tetragonal BaGe₂PdSi (I4mm), substitutional tin impurity at the germanium site, 1 in every 10 substituted; r2SCAN+rVV10+SOC; density of states within about 0.4 eV of the Fermi level: 0.337 states/eV per atom
monoclinic Mg₂O₄Zr(010) slab (C2/m), film 6.6 angstroms in thickness; r2SCAN+rVV10; ionization energy: 5.45 eV
tetragonal FeGaNbNi (I4̄m2); MVS; density of states within about 0.4 eV of the Fermi level: 0.662 states/eV per atom
monoclinic CCrHfN (Cm); PBEsol; largest spin moment on one atom: 1.850 μB